Simulation summary

| Compound | Case | Theory | Remark | Result |
|---|---|---|---|---|
| Si dangling bond bonded to two C atoms and one N atom near the interface between nitrided SiO2 and 4H-SiC(11-20) | 0.6 Å into the 4H-SiC from interface 2, total charge 0, reaction: Si• + H2 → Si-H + H | r²SCAN+rVV10 | one path at one site in one model; the same calculation in HSE06 missed its lab check | energy of the initial state relative to the neutral dangling bond alone and H2 in the gas 0.28 eV; reaction energy from separated reactants to separated products 0.70 eV |
| unsaturated bond on a Ga atom bonded to three N atoms, close to the interface of Al2SiO5 on GaN(0001) | 0.9 Å into the GaN from interface 1, the Ga face, (0001), of GaN against Al2SiO5, total charge 0, reaction: Ga• + H2 → Ga-H + H | RPBE | one path at one site in one model; the released atom ends up bonded, not free; not checked against measurements | energy of the initial state relative to the neutral dangling bond alone and H2 in the gas 1.46 eV; energy of the transition state relative to the neutral dangling bond alone and H2 in the gas 2.13 eV; reaction energy from separated reactants to separated products 1.75 eV |
| SiO2 on strained Si0.75Ge0.25(001), lattice-matched in-plane to Si | Si dangling bond (backed by two Si and one Ge, a centre of the Pb family) near the interface, 0.9 Å into the Si0.75Ge0.25 from interface 1, total charge 0, reaction: Si• + H2 → Si-H + H | r²SCAN+rVV10 | one path at one site in one model; the released atom ends up bonded, not free; the same calculation in HSE06 missed its lab check | energy of the initial state relative to the neutral dangling bond alone and H2 in the gas -0.03 eV; energy of the transition state relative to the neutral dangling bond alone and H2 in the gas 1.10 eV; reaction energy from separated reactants to separated products 1.20 eV |
| threefold-coordinated N with a dangling bond (bonded to three Ga) near Si3N4/Al0.25Ga0.75N interfaces on polar Al0.25Ga0.75N faces | 0.9 Å into the Al0.25Ga0.75N from interface 2, the N face, (000-1), of Al0.25Ga0.75N against Si3N4, total charge 0, reaction: N• + H2 → N-H + H | HISS | one path at one site in one model; the released atom ends up bonded, not free; the start is hardly a minimum; not checked against measurements | energy of the initial state relative to the neutral dangling bond alone and H2 in the gas 0.74 eV |
| model 3 of the SiO2/Si(001) interface | Si dangling bond (backed by three Si, a centre of the Pb family) near the interface, 0.9 Å into the Si from interface 1, total charge 0, reaction: Si• + H2 → Si-H + H | HISS | one path at one site in one model; the released atom ends up bonded, not free; the same calculation in HSE06 missed its lab check | energy of the initial state relative to the neutral dangling bond alone and H2 in the gas 0.09 eV; energy of the transition state relative to the neutral dangling bond alone and H2 in the gas 1.17 eV; energy of the final state relative to the neutral dangling bond alone and H2 in the gas 0.66 eV; reaction energy from separated reactants to separated products 1.02 eV |
| near-interface Si dangling bond with three Si neighbours in HfO2/SiO2/Si(001) | 0.6 Å into the Si from interface 4, the lower (001) face of Si against SiO2, total charge 0, reaction: Si• + H2 → Si-H + H | r2SCAN | one path at one site in one model; the released atom ends up bonded, not free; an end point may not be fully relaxed; the same calculation in HSE06 missed its lab check | energy of the initial state relative to the neutral dangling bond alone and H2 in the gas 0.28 eV; reaction energy from separated reactants to separated products 1.35 eV |
| a Si dangling bond (backed by two N and one O) near the interface of Si4O5N2 on Si(001) | 1.9 Å into the amorphous Si4O5N2 from interface 1, total charge 0, reaction: Si• + H2 → Si-H + H | RPBE | one path at one site in one model; not checked against measurements | energy of the initial state relative to the neutral dangling bond alone and H2 in the gas 0.09 eV; energy of the transition state relative to the neutral dangling bond alone and H2 in the gas 0.86 eV; energy of the final state relative to the neutral dangling bond alone and H2 in the gas 0.80 eV; reaction energy from separated reactants to separated products 0.71 eV |
| unsaturated bond on Ge coordinated by three O atoms close to where nitrided GeO2 meets the Ge(001) surface | 5.1 Å into the amorphous GeO2 from interface 1, total charge 0, reaction: Ge• + H2 → Ge-H + H | HSE06 | one path at one site in one model; not checked against measurements | energy of the initial state relative to the neutral dangling bond alone and H2 in the gas 0.13 eV; reaction energy from separated reactants to separated products 0.95 eV |